Calculated properties

Al₄GaAsSb₄ (Cm)
functional: DFT-r2SCAN
average distance between Ga and its 4 nearest neighbours: 2.603 Å
average distance between Al and its 4 nearest neighbours: 2.641 Å